compound & case & functional & remark & result \\
\hline
Mg and Zr co-doped wurtzite AlN (4.17% and 4.17% of cation sites, respectively) & zero stress, single Al44Mg2Zr2N48 SQS, lowest-energy unconstrained switching path found, 48 f.u. reversed & r2SCAN+rVV10 & - & volume per cation site (at the transition state) 21.70 Å³; c/a ratio (at the transition state) 1.608; calculated band gap (at the transition state) 3.84 eV \\
polar Pca2₁ phase of Hf0.5Zr0.5O2 with 6.25 cat.% Ce & (001)-oriented film at -1% biaxial strain, single Hf15Zr15Ce2O64 special quasirandom structure & r2SCAN+rVV10 & - & volume per cation site 33.54 Å³; mean polar displacement of the anions from their fluorite sites 0.286 Å; mean in-plane stress (positive if tensile) -4.7 GPa \\
Lu-substituted wurtzite GaN (8.33% cation-site substitution) & (0001) thin film, +3% epitaxial strain, one Ga44Lu4N48 SQS supercell, lowest unconstrained path found for ferroelectric switching of 48 f.u. & r2SCAN+rVV10 & - & volume per cation site (at the transition state) 24.56 Å³; c/a ratio (at the transition state) 1.553; calculated band gap (at the transition state) 1.81 eV \\
La+V co-substituted ZrO2 with the tetragonal P42/nmc structure (cation-site fractions: 6.25% La, 6.25% V) & stress-free, Zr28La2V2O64 SQS supercell, one configuration & r2SCAN+rVV10 & - & volume per cation site 34.33 Å³ \\
tetragonal HfO2 in P42/nmc with non-compensating O vacancies at 3.12% of the O sites & in-plane lattice fixed to that of the (001)-oriented polar phase under 0% biaxial strain, own lowest-energy orientation, Hf32O62 supercell & r2SCAN+rVV10 & - & volume per cation site 33.03 Å³; mean in-plane stress (positive if tensile) 0.9 GPa \\
polar Pca2₁ HfO2 containing Ca on 3.12% of cation sites together with compensating O-site vacancies on 1.56% of O sites & +3% biaxial strain relative to the polar phase's (001) plane, lowest-energy orientation for this phase, one Hf31CaO63 SQS cell & r2SCAN+rVV10 & - & volume per cation site 34.42 Å³; mean in-plane stress (positive if tensile) 8.6 GPa \\
Gd-doped m-HfO2 (P21/c), 6.25 cat% Gd, with 1.56% compensating O vacancies & +3% biaxial strain relative to the polar phase's (001) plane, lowest-energy orientation for this phase, one Hf30Gd2O63 SQS cell & r2SCAN+rVV10 & - & volume per cation site 35.36 Å³; mean in-plane stress (positive if tensile) 3.8 GPa \\
polar orthorhombic (Pca21) ZrO2 with Ca on 6.25% of the cation sites and compensating vacancies on 3.12% of the O sites & stress-free, one quasi-random Zr30Ca2O62 cell, lowest unconstrained path found for polarization reversal in 32 formula units & r2SCAN+rVV10 & the polar phase is strongly distorted & volume per cation site (at the transition state) 34.21 Å³; calculated band gap (at the transition state) 4.06 eV \\
polar orthorhombic (Pca21) ZrO2 with Y on 12.5% of the cation sites and compensating vacancies on 3.12% of the O sites & stress-free, one quasi-random Zr28Y4O62 cell & r2SCAN+rVV10 & a more distorted form of the stress-free polar phase is lower & volume per cation site 34.72 Å³; mean polar displacement of the anions from their fluorite sites 0.242 Å \\
Ga and Y co-doped wurtzite AlN (4.17% and 4.17% of cation sites, respectively) & stress-free, Al44Ga2Y2N48 SQS supercell, one configuration & r2SCAN+rVV10 & - & volume per cation site 21.35 Å³; c/a ratio 1.598; mean internal parameter u 0.3824 \\
Sc-substituted wurtzite GaN (50% cation-site substitution) & stress-free, Ga24Sc24N48 SQS supercell, one configuration & r2SCAN+rVV10 & - & volume per cation site 25.26 Å³; c/a ratio 1.507; mean internal parameter u 0.3997 \\
tetragonal (P42/nmc) HfO2 with Be on 9.38% of the cation sites and compensating vacancies on 4.69% of the O sites & stress-free, one quasi-random Hf29Be3O61 cell & r2SCAN+rVV10 & the tetragonal cell is distorted, and is tetragonal only on average & volume per cation site 32.92 Å³ \\
hexagonal wurtzite AlN containing scandium on 25% of cation sites, arranged as whole columns along [0001] & stress-free conditions, Al36Sc12N48 computational cell, 48 formula units reversing polarization by the lowest-barrier unconstrained path located & r2SCAN+rVV10 & - & volume per cation site (at the transition state) 22.69 Å³; c/a ratio (at the transition state) 1.541; calculated band gap (at the transition state) 3.11 eV \\
polar orthorhombic (Pca21) Hf0.5Zr0.5O2 with Gd on 6.25% of the cation sites and compensating vacancies on 1.56% of the O sites & clamped to the polar phase's (111) plane at +3% biaxial strain, in its own lowest orientation, one quasi-random Hf15Zr15Gd2O63 cell & r2SCAN+rVV10 & - & volume per cation site 35.04 Å³; mean in-plane stress (positive if tensile) 8.1 GPa \\
polar Pca2₁ Hf0.5Zr0.5O2 containing Ni on 9.38% of cation sites together with compensating O-site vacancies on 4.69% of O sites & stress-free, single Zr15Hf14Ni3O61 special quasirandom structure, collective polarization reversal through the Pbcm intermediate with oxygen crossing the cation planes & r2SCAN+rVV10 & - & volume per cation site (at the transition state) 32.49 Å³; calculated band gap (at the transition state) 1.80 eV \\
In-substituted wurtzite AlN (33.3% cation-site substitution) & film orientation (0001), biaxial strain +1%, one Al32In16N48 SQS, switching path: uniform, via layered hexagonal & r2SCAN+rVV10 & - & volume per cation site (at the transition state) 22.38 Å³; c/a ratio (at the transition state) 1.472; calculated band gap (at the transition state) 2.16 eV \\